- Ge2SbBiSe5 (P3m1, #156): HSE06@PBE calculated minimum vertical band gap 0.513 eV
- strontium gallium titanium oxide SrGa2TiO6 (R32, #155), using the SrAl2TiO6 cell parameters: PBEsol average electron effective mass 1.12 m0